Simulation summary

At the DFT (PBEsol) level, an O substitutional on Se neighboring a W vacancy defect in 2H-WSe2 (P6_3/mmc) (2H polytype, lattice fixed to experiment, defect charge 0, point group Cs) (remark: the ground state's spin is unsure) shows a mean distance from O to 2 W neighbours (for the defect's O) of 1.952 Å.

At the r2SCAN on r2SCAN+rVV10 geometries level, a Cl atom (in BCl2H5HfN3; bonded to B; one of 2 alike) of the adsorbed product of the step Hf-N-H* + BCl3 → Hf-N-BCl2* + HCl (earlier: HfCl4 binds at N-H and loses Cl as HCl, then NH3 replaces the grafted group's Cl with NH2, releasing HCl (three times)) on β-Si3N4(0001) surface with 6.0 NH2 and 6.0 NH groups per nm² (surface coverage 0.67 nm⁻²) (remark: the product may have lower forms) shows a Bader charge of Cl (ground state) of -0.76 e, a Bader charge of Cl (with the core hole, counting its charge) of 0.02 e, an adsorbate's gain of Bader electrons with the core hole (which overstates the charge transfer) of 0.14 and a range of the initial-state Cl 2p3/2 shifts over the like atoms (highest less lowest) of 0.13 eV.

At the LAK + Boltzmann transport level, hcp Ru(10-10) roughened by a two-layer-high mound of about one monolayer of its own atoms (cleavage plane chosen to leave the surface layer 0.78 Å above the adjacent layer, periodic surface cell of 92 Å²) (remark: the same calculation in r2SCAN missed its lab check) shows a diffuseness 1 - p of electron scattering (share of drift momentum lost, 0 if specular) of 0.842, an added resistivity times thickness per surface of a thick film (averaged over current directions) of 5.69 μΩ cm nm, an added resistivity times thickness per surface of a thick film (current along [1-210]) of 7.78 μΩ cm nm and an added resistivity times thickness per surface of a thick film (current along [0001]) of 3.62 μΩ cm nm.

At the r2SCAN on r2SCAN+rVV10 geometries level, a 180° ferroelectric domain wall lying in the (21-30) plane of wurtzite Ga0.565Sc0.435N (IDB* domain wall, kink-to-kink distance 2½ cells, step carried by the kinks already present, one random site decoration over 216 sites) (remark: not checked against measurements) shows a wall energy of 212 mJ/m².

According to DFT (r2SCAN), an O atom (bonded to 1 In, 1 Ga and 1 Zn; 3.52 Å from the defect) at an O vacancy holding two H (charge +2; as one H on metal and a hydroxyl; the missing O was bonded to 2 In and 2 Zn; nearest metals In at 2.2 Å, In at 2.6 Å, Zn at 2.7 Å, Zn at 3.0 Å and In at 3.8 Å) in a-InGaZnO (In:Ga:Zn = 2:1:2) (remark: such values missed their lab check; a learned potential made the glass; the structure isn't a minimum in HSE06) has a quadrupole coupling C_Q of ¹⁷O of 4.18 MHz and a field-gradient asymmetry η of 0.30.

At the DFT (PBEsol) level, interstitial F at the tetragonal MoSi2(110)/Si-terminated 3C-SiC(111) coincidence interface (one impurity atom per 0.71 nm², near-coincidence match of 4:9 surface cells, in-plane rotation 0.1°, misfit accommodated by straining SiC -2% and -2.3%) (remark: the same calculation in r2SCAN missed its lab check; an idealized interface, with no sites tried inside the SiC; includes a transfer of charge that parted faces wouldn't have) shows a Rice-Wang change in the work of separation per solute atom (negative if embrittling) (solute on the SiC fracture surface) of -3.53 eV.

At the r2SCAN+rVV10 level, an unsupported 5-cation-layer (111) slab cleaved from ferroelectric o-HfO2 (Pca21) (polar axis along c, 1 HCl adsorbed on each surface per 45 Å² cell) (remark: not checked against measurements; sensitive to the arrangement of H; the k-mesh can miss a band edge) shows an electron affinity (from the bulk band edge, polarization's positive face) of 1.89 eV and an electron affinity (from the bulk band edge, polarization's negative face) of 4.25 eV.

At the r2SCAN+rVV10//rev-vdW-DF2 level, the reaction 2 TaCl5(g) + 11 Al(CH3)3(g) → Ta2Al(s) + 10 Al(CH3)2Cl(g) + 13 CH3(g) (remark: this method missed its lab check, putting depositions too far uphill) shows an electronic reaction energy of 16.20 eV, a reaction free energy with each gas at 1 bar (200 °C) of 8.35 eV, a reaction free energy with each gas at 1 bar (300 °C) of 6.93 eV and a reaction free energy with each gas at 1 bar (400 °C) of 5.54 eV.